Computed values

wurtzite AlN [P63mc], Hf on Al's site next to interstitial H, charge +1, spin 1/2, about Cs symmetry, nucleus: N with 4 Al at 1.90 to 1.92 Å and 1 H at 2.05 Å, 2.05 Å from the atom with the most spin, mean of 2 alike; PBEsol on HSE06 geometries (remark: this charge is never the stable one); ¹⁴N isotropic hyperfine coupling constant 11.0 MHz; ¹⁴N dipolar HFCC A_dip (A∥ = A_iso + 2A_dip) 4.25 MHz; e²Qq/h (¹⁴N) 0.38 MHz; N↑ − N↓ in the atom's Voronoi cell 0.081 electrons